Computed values

elementary step H2O* → OH* + H* on O-covered Mo(110) with 8.0 preadsorbed O atoms per nm², 1.12 nm² cell by optB88-vdW//rev-vdW-DF2 (remark: the same calculation in rev-vdW-DF2 missed its lab check on clean surfaces' barriers; the barrier may be too high, as the path starts above the reactants' lowest state; any barrier to entering the layer is left out) → energy of the transition state relative to the gas-phase reactant 0.03 eV